Simulation summary

bare monoclinic HfO2(001), surface Hf atom (bonded to 4 O and 3 H, and to B of the adsorbate; 0.8 Å below the adsorbate-free surface's top heavy atom) beside reacted B2H6 (split into BH2 (on Hf and O) and BH4 (on Hf)), coverage 0.95 per nm² / HSE06 ΔSCF on r2SCAN+rVV10 geometries (remark: its lab check passed, but had no case like this; the surface is metastable, as it has a lower form; other products may be lower; less sure for a transition metal in a compound) / hafnium 4f7/2 core-electron binding energy shift (ΔCEBE) from the same level in the substrate -0.17 eV